Computed values

compound	symmetry	system	method	remark	result
bare Rh(111) surface	-	recoil ejection of Rh from the surface, kick along the outward normal to the Rh atom, which has 9 Rh-Rh bonds to the surface and is outermost, 0.75 nm² cell at 0 K, one trajectory after a recoil of 7.48 eV	r2SCAN molecular dynamics	-	force pulling the Rh atom back toward the surface at 15 fs 1.76 eV/Å; force pulling the Rh atom back toward the surface at 30.61 fs 2.12 eV/Å; force pulling the Rh atom back toward the surface at 44.8 fs 2.41 eV/Å; force pulling the Rh atom back toward the surface at 64.11 fs 2.42 eV/Å; force pulling the Rh atom back toward the surface at 83.07 fs 2.00 eV/Å; force pulling the Rh atom back toward the surface at 110.9 fs 1.55 eV/Å
α-cristobalite SiO2(101) with 4.9 single silanols per nm²	-	band of the antisymmetric N-C stretch of CH3 bonded to N (mixed with the rock of CH3 bonded to N; the lower in wavenumber of 2 such; one mode per cell) at the reacting site after the step O-HfCl3* + Me2NNH2 → O-HfCl2(NHNMe2)* + HCl (earlier: HfCl4 binds at O-H and loses Cl as HCl), 1.6 nm² cell	r2SCAN+rVV10	such values missed their lab check in r2SCAN+rVV10; the product may have lower forms	vibrational frequency in the harmonic approximation 1014 cm-1; harmonic band position after H → D exchange 813 cm-1
a-In–Ga–Zn–O with cation ratio In:Ga:Zn = 1:3:2	-	Zn atom (bonded to 4 O; 2.44 Å from the defect) at interstitial H (charge +1; as a hydroxyl; nearest metals Ga at 2.3 Å, Zn at 2.4 Å, Zn at 2.4 Å, Ga at 2.7 Å and Zn at 2.7 Å)	LAK on r2SCAN geometries	such values missed their lab check; a learned potential made the glass	⁶⁷Zn quadrupolar coupling constant C_Q -25.2 MHz
hydroxylated α-Al<sub>2</sub>O<sub>3</sub>(1-102) (4.1 terminal OH/nm², 4.1 bridging OH/nm²)	-	band of the O-H stretch of weakly hydrogen-bonded OH bonded to Al (one mode per cell) at the reacting site after the step O-H* + HfCl4 → O-HfCl3* + HCl, 1.2 nm² cell	PBEsol	not checked against measurements; the product may have lower forms; rough, from few k-points	infrared band strength per cell, summed over the two in-plane axes 160 km/mol
a-In–Ga–Zn–O with cation ratio In:Ga:Zn = 2:1:3	-	O atom (bonded to 4 Zn at 1.86 to 2.14 Å), defect-free, quenched sample 3	r2SCAN	such values missed their lab check; a learned potential made the glass	¹⁷O quadrupole coupling constant (C_Q) 2.38 MHz; electric-field-gradient (EFG) asymmetry η 0.77
an N vacancy near the interface of Al2SiO5 on GaN(0001)	-	0.8 Å into the GaN from interface 2, the N face, (000-1), of GaN against Al2SiO5, at a site bonded to 3 Ga + 1 Si	HISS	one site in one model; includes a wider rearrangement of the stack; the same calculation in HSE06 missed its lab check	E<sub>t</sub> − E<sub>v</sub> (+3/+1), GaN 1.13 eV; E<sub>t</sub> − E<sub>v</sub> (+1/-1), GaN 4.00 eV
bare tetragonal SrTiO3(001), TiO2-ended	-	ordered monolayer of the thiol C10H5F17S (R-SH → RS* + H*, R = 1H,1H,2H,2H-perfluorodecyl, H* on a surface anion)	BEEF-vdW on rev-vdW-DF2 geometries	not checked against measurements; a small difference, which magnifies errors	reaction energy ΔE<sub>r</sub> per molecule inserted into the monolayer (from 1.65 to 2.20 molecules/nm², negative if downhill) -0.9 eV; reaction energy ΔE<sub>r</sub> per molecule inserted into the monolayer (from 2.20 to 3.30 molecules/nm², negative if downhill) -1.6 eV
Mo<sub>2</sub>C	Pbcn	solute K atoms, rich limits set by the pure elements or spontaneous vacancies, ignoring other compounds	optB86b-vdW on r2SCAN geometries	the same calculation in r2SCAN missed its lab check	activation energy for Mo-vacancy-mediated diffusion at equilibrium under Mo-rich conditions, referenced to the most stable site 4.92 eV; activation energy for Mo-vacancy-mediated diffusion at equilibrium under C-rich conditions, referenced to the most stable site 4.64 eV